## BiIn2O5 in C2/c, #15
DFT-r2SCAN results
remark: the magnetic order is undecided
net moment: 0.05 μB/atom

## Mg4Co3Al2Sn3O16 in Cm, #8
r2SCAN+U results
net moment: 0.00 μB/atom

## Pd7Au5 in C2/m, #12
r2SCAN+rVV10 results
net moment: 0.00 μB/atom

## LaPd3Se4 in Pm-3n, #223
DFT-r2SCAN results
net moment: 0.00 μB/atom